DFT results

Within r2SCAN, LaY₂Cu₂ (P4/mbm, tetragonal) is found to have a spectral extent of optical hyperbolicity of 0.00 eV and a ⟨ε_2^inter⟩ (800–2500 nm) of 44.
Within r2SCAN, Ti₅PdZn₂ (I4/mmm, tetragonal) is found to have a spectral extent of optical hyperbolicity of 0.00 eV and a ⟨ε_2^inter⟩ (800–2500 nm) of 48.
Within r2SCAN, MgRh₆Zn₅ (Immm, orthorhombic) is found to have a spectral extent of optical hyperbolicity of 0.00 eV and a ⟨ε_2^inter⟩ (800–2500 nm) of 17.
MgRh (C2/m) was studied in r2SCAN, where its spectral extent of optical hyperbolicity equals 0.00 eV and its ⟨ε_2^inter⟩ (800–2500 nm) equals 30.
Within r2SCAN, TiZn₆Al (Cmmm, orthorhombic) is found to have a spectral extent of optical hyperbolicity of 0.00 eV and a ⟨ε_2^inter⟩ (800–2500 nm) of 45.
Y₂Zr₃Ir₂ (C2/m, monoclinic) was studied in r2SCAN, where its spectral extent of optical hyperbolicity equals 0.00 eV and its ⟨ε_2^inter⟩ (800–2500 nm) equals 41.
Pd₄Zn₃Si (I4/mmm, tetragonal) was studied in r2SCAN, where its spectral extent of optical hyperbolicity equals 0.00 eV and its ⟨ε_2^inter⟩ (800–2500 nm) equals 21.
SrMg₂PtIn (I4mm, tetragonal) was studied in r2SCAN, where its spectral extent of optical hyperbolicity equals 0.00 eV and its ⟨ε_2^inter⟩ (800–2500 nm) equals 31.
La2Ir3AgGe4 (P-4m2) was studied in r2SCAN, where its spectral extent of optical hyperbolicity equals 0.00 eV and its ⟨ε_2^inter⟩ (800–2500 nm) equals 44.
Ba₂Pt₄ZnGe₃ (P4̄m2, tetragonal) was studied in r2SCAN, where its spectral extent of optical hyperbolicity equals 0.00 eV and its ⟨ε_2^inter⟩ (800–2500 nm) equals 32.
Within r2SCAN, Sr₃In₃Al₂ (C2/m, monoclinic) is found to have a spectral extent of optical hyperbolicity of 0.00 eV and a ⟨ε_2^inter⟩ (800–2500 nm) of 34.
Within r2SCAN, CaScRh (P4/nmm) is found to have a spectral extent of optical hyperbolicity of 0.00 eV and a ⟨ε_2^inter⟩ (800–2500 nm) of 36.
Within r2SCAN, YCu₅Zn₇ (Imm2, orthorhombic) is found to have a spectral extent of optical hyperbolicity of 0.00 eV and a ⟨ε_2^inter⟩ (800–2500 nm) of 57.
Within r2SCAN, PdPt₅P (P4/mmm, tetragonal) is found to have a spectral extent of optical hyperbolicity of 0.00 eV and a ⟨ε_2^inter⟩ (800–2500 nm) of 44.
Within r2SCAN, filled Re3B-type V₃PN is found to have a spectral extent of optical hyperbolicity of 0.00 eV and a ⟨ε_2^inter⟩ (800–2500 nm) of 58.
YAu2Sb (I4/mmm) was studied in r2SCAN, where its spectral extent of optical hyperbolicity equals 0.00 eV and its ⟨ε_2^inter⟩ (800–2500 nm) equals 26.
MgCu₂Zn (P4/mmm, tetragonal) was studied in r2SCAN, where its spectral extent of optical hyperbolicity equals 0.00 eV and its ⟨ε_2^inter⟩ (800–2500 nm) equals 10.
Within r²SCAN+rVV10, K₃Pb₂CeSe₆ (C2/m, monoclinic) is found to have a spectral extent of optical hyperbolicity of 0.29 eV and a ⟨ε_2^inter⟩ (800–2500 nm) of 2.5.
Ti₅Nb₂ (C2/c, monoclinic) was studied in r2SCAN, where its spectral extent of optical hyperbolicity equals 0.00 eV and its ⟨ε_2^inter⟩ (800–2500 nm) equals 51.
Ca2AgZn3 (Fmmm) was studied in r2SCAN, where its spectral extent of optical hyperbolicity equals 0.00 eV and its ⟨ε_2^inter⟩ (800–2500 nm) equals 24.
Within r2SCAN, Y₆Ru₅Zn (Cmmm, orthorhombic) is found to have a spectral extent of optical hyperbolicity of 0.00 eV and a ⟨ε_2^inter⟩ (800–2500 nm) of 41.
Within r2SCAN, Au4Ga3Sn (Pmm2) is found to have a spectral extent of optical hyperbolicity of 0.00 eV and a ⟨ε_2^inter⟩ (800–2500 nm) of 68.
Within r2SCAN, Sc₅CSe₄ (I4/mmm, tetragonal) is found to have a spectral extent of optical hyperbolicity of 0.74 eV and a ⟨ε_2^inter⟩ (800–2500 nm) of 8.6.
Within r2SCAN, Y2Pd3AgSn4 (P-4m2) is found to have a spectral extent of optical hyperbolicity of 0.00 eV and a ⟨ε_2^inter⟩ (800–2500 nm) of 25.
RhPt₂Zn₈ (Immm, orthorhombic) was studied in r2SCAN, where its spectral extent of optical hyperbolicity equals 0.00 eV and its ⟨ε_2^inter⟩ (800–2500 nm) equals 29.
Within r2SCAN, AgAu₃Sn₂ (Cmcm, orthorhombic) is found to have a spectral extent of optical hyperbolicity of 0.00 eV and a ⟨ε_2^inter⟩ (800–2500 nm) of 49.
LaAu₆Al₃ (P1, triclinic) was studied in r2SCAN, where its spectral extent of optical hyperbolicity equals 0.00 eV and its ⟨ε_2^inter⟩ (800–2500 nm) equals 48.
Gd₅Ga₃ (P4/ncc, tetragonal) was studied in r2SCAN, where its spectral extent of optical hyperbolicity equals 0.00 eV and its ⟨ε_2^inter⟩ (800–2500 nm) equals 38.
Within r2SCAN, TaFe9Al2 (P4/mmm) is found to have a spectral extent of optical hyperbolicity of 0.00 eV and a ⟨ε_2^inter⟩ (800–2500 nm) of 49.
Within r²SCAN+rVV10, YIn₂Bi (P4/mmm, tetragonal) is found to have a spectral extent of optical hyperbolicity of 0.00 eV and a ⟨ε_2^inter⟩ (800–2500 nm) of 44.
Within r2SCAN, TaNb₃C₄ (Cmmm, orthorhombic) is found to have a spectral extent of optical hyperbolicity of 0.00 eV and a ⟨ε_2^inter⟩ (800–2500 nm) of 17.
Within r2SCAN, Ti₄CSb₂P (P3̄m1, trigonal) is found to have a spectral extent of optical hyperbolicity of 0.00 eV and a ⟨ε_2^inter⟩ (800–2500 nm) of 37.